Computed values

With B3LYP-D4/C-PCM, we obtain for the transition state in the aqueous cleavage of the In-N bond of In(OH)F(H2O)-NHIn(OH)2(H2O) (a cluster model of InN) by water (3 further explicit waters, in pure water, hydrolysis; at this point: In-N breaks and H transfer) a In-N distance (bond to the leaving group) of 2.970 Å and a magnitude of the imaginary frequency of 142 cm-1. With B3LYP-D4/C-PCM, we obtain for the aqueous species InCl$_{2}$(H$_{2}$O)–NHIn(OH)$_{2}$(H$_{2}$O) (reactant state, dash marks the bond to be attacked) a In-N distance (bond to the leaving group) of 2.165 Å. With B3LYP-D4/C-PCM, we obtain for In-N cleavage TS with OH⁻ in water, InCl$_{2}$(H$_{2}$O)-NHIn(OH)$_{2}$(H$_{2}$O) cluster model of InN (3 further explicit waters, etchant at 1 mol/L, hydrolysis; at this point: In-N breaks) a In-N distance (bond to the leaving group) of 3.067 Å and a magnitude of the imaginary frequency of 147 cm-1.